Calculated properties

## gaseous PdF(hfac), name: fluoro(hexafluoroacetylacetonato)palladium
ωB97M-V//ωB97X-D3(BJ) results
proportion of Pd 4d character in the extra electron's orbital in the optimised anion structure: 62 %
proportion of F 2p character in the extra electron's orbital in the optimised anion structure: 13 %
proportion of O 2p character in the extra electron's orbital in the optimised anion structure: 10 %
proportion of Pd 5s character in the extra electron's orbital in the optimised anion structure: 5 %
proportion of the additional electron's orbital in the relaxed negative ion not described by the free atoms' occupied shells: 7 %
root-mean-square (RMS) radius of the orbital occupied by the extra electron in the geometry-optimized anion: 1.5 Å